Simulation summary

According to an optimally tuned hybrid (PBE-based, with a spin-orbit correction), Be1 O2 Zn1 (space group Pna2_1, #33) has a calculated direct–fundamental bandgap difference (optimally tuned hybrid functional) of 0.00 eV.

According to DD-r²SCANH with spin-orbit coupling, Zn2In2S5 (space group P63mc) has a DD-r2SCANH minimum direct gap minus fundamental gap of 0.00 eV.

At the r2SCAN level, the perovskite LuGaO3 (120) surface shows a surface energy σ of 1.60 J/m².

At the r2SCAN level, Ti4SiN3 (space group P63/mmc) shows a crystallographic density Dx of 4.99 g cm⁻³, a ΔE vs. competing phases of 32 meV per atom, a cohesive energy (E_coh) of 6.34 eV atom⁻¹ and a DOS at the Fermi level of 0.44 per eV per atom.

At the r²SCAN+DMFT at 600 K with no U on the anions, paramagnetic, from the conductivity under 0.5 eV level, B1 N2 Ti4 (space group Cmcm, #63) shows a plasma energy from the DMFT conductivity integrated up to 0.5 eV of 3.63 eV.

According to r2SCAN, La1 S4 Sc2 (space group Cmcm, #63) has a phonon contribution to the resistivity at room temperature along the best-conducting axis of 41.39 uOhm cm.

According to r2SCAN, Ti2 V1 (space group I4/mmm, #139) has a ΔEf of -0.01 eV atom⁻¹.

At the HSE06 level, cesium hexafluorogermanate (space group Fm-3m, #225) shows a ΔEf of -2.89 eV atom⁻¹.